crystal, symmetry, case, method, remark, result
wurtzite Al0.67Sc0.33N with Mg on 2.08% of the cation sites and Ti on 2.08% of the cation sites, -, "stress-free, one quasi-random Al30Sc16TiMgN48 cell", r²SCAN, -, "basal-plane static dielectric constant at fixed strain 9.62; κ33 (static, fixed strain) 13.37"
brookite TiO2 with 2 Lu for Ti and 1 O vacancy in 16 formula units, -, "lowest arrangement found, stress-free, space group P1", HSE06 on r2SCAN+rVV10 geometries, not checked against measurements; the brookite cell's phonons weren't tested; 4f levels left out, theoretical electronic band gap 4.2 eV
amorphous In-Ga-Zn oxide (In:Ga:Zn = 2:1:2), -, O atom (of those within 4 Å) whose 1s level changes most at interstitial H (charge -1), r²SCAN, such values missed their lab check; a learned potential made the glass; some sites aren't minima in HSE06; some sites include a lasting rearrangement of the glass; most sites probably have a lower form, "16-site mean of the magnitude of C_Q = eQV_zz/h for O-17 3.52 MHz; min abs(C_Q) of ¹⁷O over 16 sites 1.98 MHz; max abs(C_Q) of ¹⁷O over 16 sites 5.51 MHz; 1σ spread in the magnitude of C_Q(¹⁷O) across 16 sites 0.99 MHz; size of the quadrupole coupling C_Q of ¹⁷O (mean over the 3 sites where it's bonded to 3 In) 4.96 MHz; size of the quadrupole coupling C_Q of ¹⁷O (mean over the 3 sites where it's bonded to 1 In, 1 Ga and 1 Zn) 3.94 MHz"
amorphous Si3N4 with surface densities of 4.3 NH2 and 4.3 NH per nm², -, "reaction N-H* + Ru(dmpd)2 → N-Ru(dmpd)* + Hdmpd (Ru(dmpd)2 = bis(2,4-dimethylpentadienyl)ruthenium) at a full inhibitor layer of acetic acid (bound by AcOH + NH2* → C2H3O2* + NH3; 4.3 per nm²), slab cell with a surface area of 1.16 nm²", ωB97M-V//r2SCAN+rVV10, not checked against measurements; a higher saddle may lie on the way; a spectator ligand has slipped on or left its metal; its edge-sharing tetrahedra may be unusually reactive; one patch of a glass that a learned potential made; the slab has a lower form, "ETS relative to the separated reactants 2.71 eV; reaction barrier from the adsorbed state 3.66 eV; change in transition-state energy on inhibition, inhibited minus uninhibited, most favourable site on each surface 2.13 eV"
amorphous form of InGaZnO4, -, "In atom (bonded to 5 O; 3.41 Å from the defect) at an O vacancy (charge 0; the missing O was bonded to 1 Ga and 3 Zn; nearest metals Zn at 1.7 Å, Zn at 1.8 Å, Ga at 1.8 Å, Zn at 2.6 Å and In at 3.4 Å)", r²SCAN, "such values missed their lab check, which had only other elements; a learned potential made the glass", indium-115 quadrupolar coupling C_Q -104 MHz; quadrupolar asymmetry 0.82
substitutional Ni on one Si site 2.5 Å below the Si-terminated (112) surface of tetragonal MoSi2, -, -, rev-vdW-DF2, this method missed its lab check on pure metals, "Ni-for-Si replacement energy (reference states: ferromagnetic solid for Ni, elemental solid for Si) 1.16 eV; impurity segregation energy, E(this site) − E(same site type 4.4 Å deep) -0.55 eV"
ScCu4In, F-43m, r2SCAN structure, LAK + Boltzmann transport with a constant mean free path, the same calculation in r2SCAN missed its lab check; the mean Hall coefficient's sign depends on the scattering that is assumed, "ordinary RH at 295 K (low-field limit, negative if electron-like) 16.8 ×10⁻¹⁰ m³/C"
V_O with 2 added H near the a-Al2O3/a-InGaZnO4 interface, -, "in the amorphous InGaZnO4, 2.4 Å away from interface 1", HSE, one site in one model, integrated spin density in charge state +2 0.00 μB
reaction Ru(PhEt)(chd)* → Ru(cyclo[C(CHCH3)CHCHCHCHCH])(chd)* + H* on Ru(0001) precovered with 1.3 PhEt per nm², -, "1.59 nm² cell, PhEt: ethylbenzene, chd: 1,3-cyclohexadiene", harmonic transition-state theory on RPBE//rev-vdW-DF2, "may be too fast, as any rise to the separated fragments isn't counted; the reactant is unbound in this method, so this means little", log₁₀ of the forward rate constant kf (s⁻¹) at 200 °C 3.0; log₁₀ of the forward rate constant kf (s⁻¹) at 300 °C 4.7; log₁₀ of the forward rate constant kf (s⁻¹) at 400 °C 6.0
"Si(110), with one H on each top Si atom, after replacing 4.8 H per nm² by F", -, "removal of one surface atom as SiF4(g), 1.25 nm² cell", r2SCAN+rVV10, not checked against measurements; an upper bound, "E_removal (easiest site found, any ligands from the surface) 4.28 eV"
Sn on Si's site in free-standing monolayer WSi2N4, -, -, HSE, "such sites, shapes and spins missed their lab check", "total magnetic moment (spin only) in charge state 0 0.0 μB; dNN(Sn–N), q = 0 1.98 Å; Bader partial charge on the Sn atom, cell charge 0 2.17 e; total magnetic moment (spin only) in charge state -1 1 μB; dNN(Sn–N), q = -1 2.18 Å; Bader partial charge on the Sn atom, cell charge -1 1.27 e"
CCH2CH2CCCH2CHC adsorbed on Ir(211), -, -, optB88-vdW//rev-vdW-DF2, the same calculation in rev-vdW-DF2 missed its lab check, ΔEf [CH4(g)/H2(g) reference] 6.27 eV
amorphous SiO2 with 4.1 OH per nm², -, "reaction [CHO2]* + Ru(EtCp)2 → EtCp* + [CHO2]Ru(EtCp) (Ru(EtCp)2 = bis(ethylcyclopentadienyl)ruthenium) at a full inhibitor layer of HCOOH (bound by HCOOH + OH* → CHO2* + H2O; 4.1 per nm²), less one molecule per cell,, 1.45 nm² cell, gas at 10 Pa", transition-state theory on optB88-vdW//r2SCAN+rVV10, "not checked against measurements; from a constrained structure, not a true saddle; one patch of a glass that a learned potential made; the constraint may raise the top; the separated products may be too high; the slab has a lower form; with estimated vibrations", "log10 of the net rate per site in s⁻¹ at 150 °C, ignoring competing reactions -31.6; log10 of the net rate per site in s⁻¹ at 250 °C, ignoring competing reactions -26.2; log10 of the net rate per site in s⁻¹ at 350 °C, ignoring competing reactions -22.5"
an isolated pair of neutral Ti and Te atoms, -, "lowest electronic state found, head-on collision, by centre-of-mass energy", scalar-relativistic CCSD(T), not checked against measurements, distance of closest approach r0 at E = 1 eV 1.917 Å; distance of closest approach r0 at E = 3 eV 1.839 Å; distance of closest approach r0 at E = 10 eV 1.669 Å; distance of closest approach r0 at E = 100 eV 1.141 Å; distance of closest approach r0 at E = 300 eV 0.863 Å; distance of closest approach r0 at E = 1000 eV 0.611 Å
wurtzite-type GaN with calcium substituted on 8.33% and hafnium on 8.33% of the cation sites, -, "film orientation (0001), +2% biaxial strain, Ga40Ca4Hf4N48 simulation cell, one quasi-random structure", r²SCAN, not checked against measurements, piezoelectrically stiffened longitudinal sound velocity along the c axis 6.83 km s⁻¹
gaseous TiCl(OH), -, name: chloro(hydroxo)titanium, ωB97X-D3(BJ), -, energy of zero-point vibrations 0.374 eV
subsurface interstitial O under the Rh(100) surface, -, "the most weakly bound atom of an adsorbed layer of 10.4 O atoms/nm² (6 per cell), with the others left on the surface, most stable site 2.15 to 4.3 Å deep", rev-vdW-DF2, "the layer reconstructs the surface, and other reconstructions may be lower", Δz of O from the topmost clean-surface atoms (positive outward) -2.63 Å; nearest-neighbor O–Rh distance 1.93 Å; distance between O and its nearest O neighbour in the adsorbed layer 4.16 Å; Bader charge on O -0.80 e
the gas-phase ligand exchange TiF4 + SiH3N(CH3)2 → Ti(N(CH3)2)F3 + SiH3F, -, -, CCSD(T)//ωB97X-D3(BJ), not checked against measurements, ΔH of reaction at 298 K -22.3 kJ/mol
neutral Al atom interacting with a neutral Tl atom in vacuum, -, "lowest state identified, atoms colliding head-on, vs. initial relative kinetic energy", scalar-relativistic PBE0, "not checked against measurements; lacks spin-orbit coupling, which matters here", distance of closest approach r0 at E = 1 eV 2.005 Å; distance of closest approach r0 at E = 3 eV 1.861 Å; distance of closest approach r0 at E = 10 eV 1.617 Å; distance of closest approach r0 at E = 30 eV 1.350 Å; distance of closest approach r0 at E = 100 eV 1.063 Å
SiCl2F adsorbed on Ru/Si-terminated CsCl-type RuSi(110), -, -, r2SCAN+rVV10//rev-vdW-DF2, the same calculation in rev-vdW-DF2 missed its lab check, "formation energy (gas-phase reference states: HF, SiH4, HCl, H2) -4.51 eV"
wurtzite-type GaN with calcium substituted on 16.7% and tin on 16.7% of the cation sites, -, "σ = 0, single SQS configuration, Ga32Ca8Sn8N48", DFT-LDA, "not checked against measurements; the gap is narrow, which makes responses unsure", "basal-plane static dielectric constant at fixed strain 11.49; κ33 (static, fixed strain) 13.08"
Al at the Σ9 (221)[1-10] symmetric tilt grain boundary in bcc Mo, -, "substituting on the most compressed Mo site, one solute atom per 0.89 nm²", r²SCAN, this method missed its lab check, impurity segregation energy with respect to the substitutional position in bulk Mo (negative = attractive) -0.60 eV
amorphous In-Zn-O with In:Zn = 1:3, -, "O atom (bonded to 1 In and 3 Zn at 2.02 to 2.17 Å) (the lower in coupling of 2 such), quenched, defect-free, sample ID 4", LAK on r2SCAN geometries, such values missed their lab check; a learned potential made the glass, ¹⁷O C_Q -0.59 MHz
clean Ge(001)-2×1 at an in-plane strain of −1.5%, -, "reaction PH3(g) → PH2* + H* (dissociative adsorption) at the two atoms of one dimer (bare Ge and bare Ge), lateral cell area of 2.48 nm²", transition-state theory on r2SCAN+rVV10, this method missed its lab check on barriers, "log10 of the number of barrier crossings per second per free site from the gas at 1 Torr, 300 °C 3.4; log10 of the number of barrier crossings per second per free site from the gas at 1 Torr, 400 °C 3.2; log10 of the number of barrier crossings per second per free site from the gas at 1 Torr, 500 °C 3.1; base-10 logarithm of the rate constant (s⁻¹) at 300 °C, with the adsorbed state as the initial state 5.2; base-10 logarithm of the rate constant (s⁻¹) at 400 °C, with the adsorbed state as the initial state 6.3; base-10 logarithm of the rate constant (s⁻¹) at 500 °C, with the adsorbed state as the initial state 7.1"
2H-tungsten diselenide, -, "Li_W, Δμi = 0 for all elements, relative to the elemental phases", HSE, a hybrid suits this metal reservoir poorly; not checked against measurements, defect formation energy of the -2 charge state for EF at the valence band edge 4.88 eV
clean (100) surface of TiC, -, "reaction BuSH → SBu* + H* (by S-H scission; BuSH = butanethiol), 1.21 nm² periodic slab, gas held at 10 Pa", transition-state theory on rev-vdW-DF2//r2SCAN+rVV10, "this method missed its lab check on sticking probabilities; the product can fall back, so it assumes a further step that takes 1 s", "log10 of the net rate per site in s⁻¹ at 150 °C, ignoring competing reactions 3.7; log10 of the net rate per site in s⁻¹ at 250 °C, ignoring competing reactions 0.4; log10 of the net rate per site in s⁻¹ at 350 °C, ignoring competing reactions -1.9; log10 of the net rate per site in s⁻¹ at 450 °C, ignoring competing reactions -3.5"
cobalt disilicide, Fm-3m, "fluorite-type structure, under a constant hydrostatic pressure of 8 GPa, in shear on (001) along [110], other stresses relaxed, stress and strain counted from the hydrostatic state", r²SCAN, past the first instability in r2SCAN, shortest Si–Si bond length at peak stress among bonds present in the unstrained crystal 2.37 Å; length of the longest original Si–Si bond at the stress maximum 3.04 Å; min. Co-Si distance at max. stress (neighbors defined at zero strain) 2.16 Å; longest Co-Si distance at maximum stress among pairs that are neighbours in the undeformed lattice 2.61 Å
amorphous Al2O3 surface with an F coverage of 7.2 nm⁻², -, "reaction Al* + NH3(g) → Al(NH3)* at a top Al atom (originally bonded to 2 O and 2 F), A = 1.11 nm² per surface cell", ωB97M-V//r2SCAN+rVV10, "not checked against measurements; a state may be metastable; one patch of a glass that a learned potential made; the surface is metastable, as it has a lower form", reaction energy for uptake of the ligand -1.21 eV
perovskite CaTiO3 with 4 Sn for Ti in 8 formula units, -, "one quasi-random cell, stress-free, space group P1, pseudocubic axes a ≤ b ≤ c, single domain at 0 K and fixed strain", DFT-LDA, "the same calculation in r2SCAN+rVV10 missed its lab check; the cell is polar, so this may be a frozen ferroelectric's response; r2SCAN+rVV10 overestimates undoped CaTiO3's permittivity", "a-axis large-signal dielectric constant κ for a ±1 MV/cm field swing 57.9; change in a-axis polarization from 0 to 1 MV/cm for the field polarity with the smaller response 4.09 μC/cm2; energy-storage density W at E = 1 MV/cm (E ∥ a, stiffer sense) 1.91 J/cm³; a-axis polarisation induced by a field of 1 MV/cm in the more polarisable sense 5.98 μC/cm2; volumetric energy density on charging to 1 MV cm⁻¹ in the dielectrically softer sense along a 2.98 J/cm³"
HZO, P-1, "W_i, atomically ordered alloy", r²SCAN, -, minimum W–O interatomic distance in charge state +6 1.88 Å; minimum W–O interatomic distance in charge state +5 1.91 Å; minimum W–O interatomic distance in charge state +3 2.04 Å; minimum W–O interatomic distance in charge state +2 2.06 Å; minimum W–O interatomic distance in charge state +1 2.10 Å; minimum W–O interatomic distance in charge state 0 2.11 Å
"SF6 adsorbed on fluorinated monoclinic ZrO2(-111), with 18.0 F per nm²", -, "coverage 0.75 per nm², intact", r2SCAN+rVV10, "not checked against measurements; the surface is metastable, as it has a lower form", binding energy to the surface (negative if bound) -0.36 eV
clean (100) facet of Cu, -, "reaction HfCl4 → HfCl3* + Cl* at a full inhibitor layer of (dimethylamino)trimethylsilane (bound by SiMe3(NMe2) → SiC5H14N* + ½ H2; 2.0 per nm²), 1.01 nm² periodic slab, gas held at 10 Pa", transition-state theory on optB88-vdW//r2SCAN+rVV10, "not checked against measurements; from a constrained structure, not a true saddle; the inhibitors move aside, over an unknown barrier; the product can fall back, so it assumes a further step that takes 1 s; the top may be a constrained point on the way into the layer; with estimated vibrations", "log10 of the net rate per site in s⁻¹ at 150 °C, ignoring competing reactions -2.9; log10 of the net rate per site in s⁻¹ at 250 °C, ignoring competing reactions -4.6; log10 of the net rate per site in s⁻¹ at 350 °C, ignoring competing reactions -5.8"